1. WMo3Se2Te6 (Pm), +1% biaxial strain in the (001) plane, other dimensions held: rev-vdW-DF2 calculated band gap 0.69 eV
2. antifluorite K₂Te: B3PW91 calculated band gap 3.61 eV
3. monoclinic LaYO₃ (#12), under biaxial strain of -3% in the (001) plane, other dimensions fixed: DFT-PBEsol mean electron mass 1.19 electron masses
4. orthorhombic CsLuTi₂O₆ (#38), 3 GPa: DFT-r2SCAN lattice constant a 7.659 Å, lattice constant b 5.632 Å, lattice constant c 5.735 Å, density 6.707 g/cm³, mean distance to the nearest neighbour 2.006 Å, shortest distance from Cs to its first shell of neighbours 2.816 Å